DFT results

monoclinic Ga₂O₃, (Hᵢ + V_O) complex, O sublattice position coordinated by 3 Ga atoms, mean separation 1.91 Å, total spin magnetization 1 μB (charge state +2), 0 μB (charge state +1), metastable state of the +1 defect
functional: r²SCAN
remark: one charge is never the lowest (negative U); the pair isn't bound at some charges; such barriers missed their lab check, and real ones can be far lower
classical electron-capture energy barrier from the crossing of the configuration-coordinate curves, initial charge +2: 0.11 eV
Eb (Marcus), electron capture, q = +2: 0.07 eV

baddeleyite (ZrO₂), Cr_Zr, spin-polarized, total moment 1 μB at charge state +1 and 2 μB at charge state 0
functional: r²SCAN
remark: the host also self-traps holes; from an extrapolated curve; such barriers missed their lab check, and real ones can be far lower
height of the crossing point above the initial-state minimum in the configuration coordinate diagram, hole capture at q = 0: 0.02 eV
Marcus activation energy for hole capture by the defect in charge state 0: 0.03 eV

zinc-blende SiGe, Mnᵢ, chemically ordered alloy, total spin moment of 4 μ_B in the +1 charge state and 3 μ_B in the 0 charge state
functional: DD-r2SCAN
remark: the spin is unsure; from an extrapolated curve; such barriers missed their lab check, and real ones can be far lower
classical electron-capture energy barrier from the crossing of the configuration-coordinate curves, initial charge +1: 0.11 eV
height of the crossing point above the initial-state minimum in the configuration coordinate diagram, hole capture at q = 0: 2.25 eV

diamond cubic Si (Fd-3m), N on Si's site, net spin 1 μB at charge 0 and 0 μB at charge -1
functional: HISS
remark: such barriers missed their lab check, and real ones can be far lower
classical electron-capture energy barrier from the crossing of the configuration-coordinate curves, initial charge 0: 0.00 eV
Eb (Marcus), electron capture, q = 0: 0.00 eV
Marcus activation energy for hole capture by the defect in charge state -1: 1.02 eV

monoclinic HfO2 (P21/c), Rh on Hf's site, net spin 1 μB at charge 0 and 0 μB at charge -1
functional: r²SCAN
remark: the host also self-traps holes; from an extrapolated curve; such barriers missed their lab check, and real ones can be far lower
height of the crossing point above the initial-state minimum in the configuration coordinate diagram, hole capture at q = -1: 0.14 eV

wurtzite AlN (P63mc), Be on Al's site next to a vacancy of Al, net spin 1 μB at charge +1 and 0 μB at charge 0, in a metastable form at charge 0
functional: DD-r2SCAN
remark: the same atoms are lower as another defect; from an extrapolated curve; such barriers missed their lab check, and real ones can be far lower
height of the crossing point above the initial-state minimum in the configuration coordinate diagram, hole capture at q = 0: 0.81 eV

zinc-blende GaP, Au_Ga, spin-polarized, total moment 1 μB at charge state -1 and 0 μB at charge state -2
functional: r²SCAN
remark: from an extrapolated curve; such barriers missed their lab check, and real ones can be far lower
height of the crossing point above the initial-state minimum in the configuration coordinate diagram, hole capture at q = -2: 1.10 eV

4H-SiC, Auᵢ, N↑ − N↓ equivalent to 1 μB at q = 0 and 0 μB at q = -1, higher-lying local minimum at q = 0
functional: DD-r2SCAN
remark: one charge is never the lowest (negative U); such barriers missed their lab check, and real ones can be far lower
classical electron-capture energy barrier from the crossing of the configuration-coordinate curves, initial charge 0: 0.34 eV
Eb (Marcus), electron capture, q = 0: 0.23 eV
Marcus activation energy for hole capture by the defect in charge state -1: 1.86 eV